DFT results

With PET-OMAD-S (machine-learned potential), we obtain for CdMg4S3Te2 [Imm2] a lowest optical phonon at the zone centre (negative if imaginary) of 32.27 cm⁻¹.
Calculations on rhombohedral Cu₆Sn [R3̄m] with GFN1-xTB (tight binding) yield a lowest optical phonon at the zone centre (negative if imaginary) of 55.12 cm⁻¹.
Calculations on orthorhombic carbon dioxide (CO₂) [Pnma] with PET-MAD-S 1.6+D3(BJ) (machine-learned potential) yield a lowest optical phonon at the zone centre (negative if imaginary) of 48.26 cm⁻¹.
With rev-vdW-DF2, we obtain for trigonal Ca₂I₆Pb [P3̄1m] a lowest optical phonon at the zone centre (negative if imaginary) of 23.91 cm⁻¹.
With MACE-MPA-0 (machine-learned potential), we obtain for AlB2-type CrB2 [P6/mmm] a lowest optical phonon at the zone centre (negative if imaginary) of 372.7 cm⁻¹.
With DFT (PBEsol), we obtain for α-alane (at 10 GPa) a lowest optical phonon at the zone centre (negative if imaginary) of 288.0 cm⁻¹, a mean electronic relative permittivity of 5.745, a long-wavelength refractive index (mean over directions) of 2.397 and a birefringence (extraordinary less ordinary index) of -0.015.
Calculations on orthorhombic Be₃MgS₃Se [Pmm2] with DFT (PBEsol) yield a lowest optical phonon at the zone centre (negative if imaginary) of 98.39 cm⁻¹.
Calculations on rhombohedral O₃SbSc [R3m] with DFT (PBEsol) yield a lowest optical phonon at the zone centre (negative if imaginary) of 165.8 cm⁻¹, a mean electronic relative permittivity of 4.872, an onset of strong absorption (10 per μm) of 3.624 eV, a reflectance at 589 nm of 17.08 %, a refractive index at 589 nm of 2.409 and an extinction coefficient at 589 nm of 0.000.
Calculations on Mg2PdAl [P63/mmc] with DFT (PBEsol) yield a lowest optical phonon at the zone centre (negative if imaginary) of 86.93 cm⁻¹.
With EAM (force field), we obtain for monoclinic Co₂Ni [C2/m] a lowest optical phonon at the zone centre (negative if imaginary) of 160.0 cm⁻¹.
With PET-OMAD-S (machine-learned potential), we obtain for cubic AgCl₆RhTl₂ [Fm3̄m] a lowest optical phonon at the zone centre (negative if imaginary) of -64.32 cm⁻¹.
Calculations on tetragonal Ca₄O₁₀Ti₃ [I4/mmm] with rigid-ion Morse (force field) yield a lowest optical phonon at the zone centre (negative if imaginary) of 87.96 cm⁻¹.
Calculations on orthorhombic ordered K₀.₂Na₀.₈I [Immm] with DFT (PBEsol) yield a lowest optical phonon at the zone centre (negative if imaginary) of 31.37 cm⁻¹, a mean electronic relative permittivity of 3.358 and a long-wavelength refractive index (mean over directions) of 1.833.
With DFT (PBEsol), we obtain for cubic CoHfNiZr [F4̄3m] a lowest optical phonon at the zone centre (negative if imaginary) of 81.50 cm⁻¹.
With DFT (PBEsol), we obtain for tetragonal lithium cyanamide (Li₂CN₂) [I4/mmm] a lowest optical phonon at the zone centre (negative if imaginary) of 287.6 cm⁻¹, a mean electronic relative permittivity of 2.760, a long-wavelength refractive index (mean over directions) of 1.661 and a birefringence (extraordinary less ordinary index) of 0.453.
With vdW-DF-cx, we obtain for Ta3Ni [Pm-3n] a lowest optical phonon at the zone centre (negative if imaginary) of 92.81 cm⁻¹.